formula  symmetry  system  theory  remark  ⁴⁷Ti hyperfine matrix eigenvalue with the smallest absolute value [MHz]  intermediate-magnitude principal value of the ⁴⁷Ti hyperfine tensor [MHz]  ⁴⁷Ti principal hyperfine coupling constant (largest in magnitude) [MHz]  core-polarization (CP) term of the ⁴⁷Ti contact hyperfine interaction [MHz]
ordered Hf0.5Zr0.5O2  Pc  (Ti_Hf + H_i) complex, polar orthorhombic phase, Hf and Zr in alternate (001) planes, charge 0, spin 1/2, about C1 symmetry, nucleus: Ti with 7 O at 2.08 to 2.36 Å and 1 H at 2.30 Å, part of the defect and with the most spin  DFT-HSE06  transition-metal guests' couplings missed their lab check; much of the isotropic part may be the PAW potential's error; the orbital term is left out, and may be large  20.5  34.3  80.6  61.8
HfO2  Pca21  Ti on Hf's site, charge -2, spin 1, about C1 symmetry, nucleus: Ti with 7 O at 2.15 to 2.40 Å, part of the defect and with the most spin  DFT-HSE06  transition-metal guests' couplings missed their lab check; much of the isotropic part may be the PAW potential's error; the electron may be partly the host's own; the orbital term is left out, and may be large  38.3  42.4  45.3  51.2